[r2SCAN] Bi6CrO12 (space group R-3): mean Bader charge (Bi) = 1.97 e, mean Bader charge (Cr) = 2.25 e, mean Bader charge (O) = -1.17 e
[r2SCAN] BaSc2Ni9 (space group R-3m, rhombohedral): mean Bader charge (Ba) = 1.00 e, mean Bader charge (Sc) = 1.55 e, mean Bader charge (Ni) = -0.46 e